DFT results

formula	space group	system	functional	remark	result
FeHfPt2	#139	-	r2SCAN	-	magnetic moment 0.7 μB/atom
Al3O6V	#146	-	SCAN	the magnetic order is undecided	largest atomic moment 1.51 μB; magnetisation 0.26 T; lead of parallel spins over the best other order -3 meV per magnetic atom
Ba2O6TaV	#139	-	PBE0	-	theoretical band gap 2.8 eV
Ge2I6Zn	#164	-	HSE06	-	theoretical least direct gap 2.90 eV; theoretical band gap with spin-orbit coupling 2.20 eV
CoNiSi2	#4	-	r2SCAN	-	shear modulus 102 GPa; Young's modulus 267 GPa
IrTa7Nb7ReO40	Cm	(110) surface	r2SCAN	may be polar	surface energy 1.0 J/m2
Mg8N40RhTi31	#83	-	r2SCAN	-	density 5.11 g/cm³; energy above competing phases 24 meV/atom; cohesive energy 6.19 eV/atom; states at Fermi level 0.30 per eV per atom
kotoite-type B2Cd3O6	-	carriers: electrons	a thermal average over PBEsol's bands (fitted to HSE06's)	-	electrons' conductivity mass on HSE06's bands 0.391 mₑ